DFT results

PBEsol run on Ge₂AlTaO₆, bismuth-for-germanium substitution (Bi_{Ge}) in a sheet, 1 in 6 finished: calculated widest DOS gap near the Fermi level EF = 2.292 eV, calculated energy gap between occupied and unoccupied states = 0.315 eV
PBEsol run on CuLi₅O₄, slab model of the (100) surface, about 10 Å thick (on the ordered crystal's own axes) finished: electron affinity χ = 3.20 eV
r2SCAN-L run on ZnHf₂C (space group #166), neutral zinc vacancy (V_{Zn}), 28-atom cell finished: density of states within about 0.4 eV of the Fermi energy = 0.415 states/eV per atom
BEEF-vdW run on AcHO2 (space group P21/m) finished: mean atomic volume = 15.4 Å³/atom